First-principles data

α-Sb<sub>2</sub>Te<sub>3</sub>, Zn in an interstitial position (Zn<sub>i</sub>) by r2SCAN+rVV10 → distance from the Zn atom to its nearest neighbour, Te (charge +2) 2.56 Å
Y:Hf<sub>0.5</sub>Zr<sub>0.5</sub>O<sub>2</sub> in the antipolar Pbca phase, 6.25 cation% Y, with compensating V_O on 1.56% of O sites, +3% biaxial strain relative to the polar phase's (111) plane, lowest-energy orientation for this phase, one Hf<sub>15</sub>Zr<sub>15</sub>Y<sub>2</sub>O<sub>63</sub> SQS cell by r2SCAN+rVV10 (remark: not checked against measurements) → energy relative to the polar Pca21 film -4.1 meV per formula unit
aqueous cleavage of the B-O bond of [B(OH)F2-OSiH3]⁻ (a cluster model of borosilicate glass) by water, 3 further explicit waters, in pure water, dissociative path by PBE0-D3(BJ)/SMD//B3LYP-D4 (remark: this method missed its lab check; rough, as its top isn't a saddle) → Gibbs energy barrier at 25 °C (largest rise from the reactants or any minimum reached first) 97.8 kJ/mol, log10 of the Eyring rate per bond in s⁻¹ (25 °C, in pure water) -4.3
Hhfac adsorbed on Ir(111), Hhfac: hexafluoroacetylacetone (enol) by r2SCAN+rVV10//rev-vdW-DF2 (remark: the same calculation in rev-vdW-DF2 missed its lab check on binding energies) → harmonic free energy of adsorption at 10 Pa (200 °C) -0.84 eV, harmonic free energy of adsorption at 10 Pa (300 °C) -0.52 eV, harmonic free energy of adsorption at 10 Pa (400 °C) -0.21 eV
InN (P6<sub>3</sub>mc), IDB*-type inversion domain boundary on the (10-10) plane, 3% tensile strain normal to the plane, including the work done against the constant normal stress, periodic repeat of 32 Å by HSE06 on r2SCAN geometries (remark: not checked against measurements; a shift away from the gap comes only from the repetition) → theoretical band gap narrowing -0.010 eV, valence band edge relative to the perfect crystal's 0.002 eV, conduction band edge relative to the perfect crystal's 0.012 eV
freestanding (211)-oriented antipolar Pbca HfO<sub>2</sub> thin film with a thickness of 3 cation layers, orientation given in the axes of a 10.0 × 5.2 × 5.0 Å cell, both faces clean by r2SCAN on r2SCAN+rVV10 geometries (remark: not checked against measurements) → surface energy (mean of both faces) 1.4 J/m2, energy relative to the bulk monoclinic (P21/c) phase 687.3 meV per cation, energy of the crystal that it was cut from relative to the bulk monoclinic (P21/c) phase 44.1 meV per cation, magnitude of the difference between its faces' vacuum levels 0.00 eV
Al adatom on Al-terminated L10 TiAl(111), non-reconstructed surface, lowest-γ termination by RPBE (remark: the same calculation in r2SCAN missed its lab check on pure metals' adatoms; uses lower magnetic states in which it wasn't relaxed; this ideal face wouldn't be stable in equilibrium) → migration barrier (along [1-10]) 0.93 eV, migration barrier (across [1-10]) 1.04 eV
initially bare Cu(111), after adsorbing 27.3 O per nm², reaction H2O(g) → O(surface) + H2(g), 0.66 nm² cell by RPBE//r2SCAN+rVV10 (remark: r2SCAN+rVV10 missed its lab check; a rebuilt layer, which a real surface needn't reach) → mean reaction energy (from zero up to this coverage) 1.49 eV
a shorted capacitor of polar (Pca21) Hf0.5Zr0.5O2 (001) between Mo(110) electrodes, 8 cation planes thick, ordered alloy, bcc Mo strained to fit the film, abrupt single-domain model, polarization counted from cubic fluorite, with 1/6 O removed for each outermost cation at its top interface by r2SCAN+rVV10 (remark: not checked against measurements) → difference between the polarities in the two interfaces' mean electron barrier (polarized up minus down) 0.02 eV, energy difference between the polarities (polarized up minus down) -0.04 J/m², voltage on the top electrode that makes both polarities equally stable (to first order) 0.04 V
Si-doped InGaZnO<sub>4</sub> (R3m, 25% of Zn sites substituted, 3.1×10²¹ cm⁻³), Ga and Zn ordered into separate layers, periodic impurities in the neutral charge state, lattice vectors from r2SCAN before doping, SOC off by DFT (r2SCAN) (remark: not checked against measurements; the Fermi level is uncertain) → Fermi level above the conduction band edge 2.554 eV
polar orthorhombic (space group No. 29) HfO<sub>2</sub> co-substituted with La (12.5% of cation sites) and Ge (6.25% of cation sites) plus compensating O-site vacancies (3.12% of O sites), no applied stress, one SQS realization with cell contents Hf<sub>26</sub>La<sub>4</sub>Ge<sub>2</sub>O<sub>62</sub> by r2SCAN+rVV10 (remark: the polar phase is strongly distorted) → density 9.499 g/cm³
the gas-phase dissociative electron attachment e⁻ + IrOF4 → IrOF3 + F⁻ by B2GP-PLYP-D3(BJ)//ωB97X-D3(BJ) (remark: not checked against measurements) → thermochemical threshold energy at 0 K -0.93 eV